According to RPBE, diffusion of the interstitial N along the coincidence interface of Al-terminated θ-CuAl2(001) with N-terminated WC-type TaN(0001) (coincidence-site match of 3:15 surface cells, θ = 15°, TaN strain 0.1%, -3.7%) (remark: the same calculation in r2SCAN missed its lab check; an idealized interface; some host atoms leave their sites in the lowest form) has a ΔE_seg (reference: same defect in bulk CuAl2, negative = segregation favored) of -0.21 eV.

According to RPBE, diffusion of the interstitial N along the (101)[010] symmetric tilt grain boundary in θ-CuAl2 (remark: not checked against measurements; a lower structure of the clean boundary exists) has a ΔE_seg (reference: same defect in bulk CuAl2, negative = segregation favored) of -0.46 eV.